Computed values

Zr4Se2Te3S3 in Cm, #8 by vdW-DF-cx => near-Fermi-level density of states (DOS, window half-width ≈ 0.4 eV) 0.168 states/eV per atom
LaScI2Br2 in Pm by SCAN+rVV10 => average volume per atom 33.6 Å³/atom
Nb4SiBi2, thin film exposing the (100) face, ca. 10 Å thick, in the ordered crystal's own setting, outermost Nb sites occupied by Ti by DFT-PBEsol => calculated E_gap 0.00 eV
Fe2La2GeSi in P4mm, #99, neutral germanium-on-silicon antisite defect, 24 atoms/cell by hybrid DFT (HSE06) => near-Fermi-level density of states (DOS, window half-width ≈ 0.4 eV) 0.642 states/eV per atom
In3Zn2 in P63/mmc, #194, substitutional cadmium on the indium site (10-fold site), 1 out of 18 by PET-OMat-S (machine-learned potential) => energy of substitution 0.04 eV
CoMgGe in P4/nmm, #129, (1 0 0) surface, film 13.4 angstroms in thickness by HISS => calculated E_gap 0.00 eV
orthorhombic tin monosulfide in Pnma, #62, substitutional cadmium on the tin site, 1 out of 16 by r2SCAN+rVV10 => energy of substitution 0.22 eV
Ga4RhLaSi2 in P4/mmm, #123 by DFT-PBEsol => enthalpy of formation -0.54 eV atom⁻¹